Simulation summary

crystal & symmetry & theory & plasma frequency [eV] & rms Fermi velocity [×10⁵ m/s] & resistivity times mean free path [×10⁻¹⁶ Ω m²] & lowest plasma frequency [eV] & highest plasma frequency [eV] & resistivity times mean free path along best axis [×10⁻¹⁶ Ω m²] \\
\hline
CaEu2NbO6 & P21/c & DFT (r2SCAN) & 0.27 & 0.16 & 116 & 0.09 & 0.42 & 52.4 \\